First-principles data

According to r2SCAN meta-GGA, Na2Mn2B2O7 (Cc) has a largest spin moment on one atom of 3.730 μB. According to WC+SOC, Mn2SSe (No. 12) has a largest spin moment on one atom of 4.070 μB. According to GGA-PBE, VCr2C2 (No. 63) has a largest spin moment on one atom of 0.000 μB. At the GGA-PBEsol level, CrZrN2 (No. 164) (cell parameters taken from ZrMoN2) (remark: doubtful) shows a largest spin moment on one atom of 1.687 μB. According to GGA-PBE, Fe3Mn5Nb4 (No. 38) has a largest spin moment on one atom of 1.200 μB. At the r2SCAN meta-GGA level, YSc2CrO6 (Cmc21) shows a largest spin moment on one atom of 2.830 μB. At the HSE06 hybrid DFT level, BiFeSrBaO6 (No. 216) (remark: not the ground state) shows a largest spin moment on one atom of 3.131 μB. According to GGA-PBE, Co6V3Nb2Ti (No. 186) has a largest spin moment on one atom of 1.320 μB. According to r2SCAN meta-GGA, NiFeO2 (No. 12) has a largest spin moment on one atom of 3.491 μB. Experiment gives Co3O4 (Fd-3m) an ordered moment of 3.4 μB (spinel, for Co, neutron diffraction). At the GGA-PBEsol level, tricobalt tetroxide (Co3O4) (No. 227) shows a largest spin moment on one atom of 2.277 μB. At the PBE+U level, Fe2Co3O6 (No. 58) shows a largest spin moment on one atom of 4.150 μB. At the r2SCAN meta-GGA level, Ag5Mn2O6 (No. 162) shows a largest spin moment on one atom of 3.570 μB.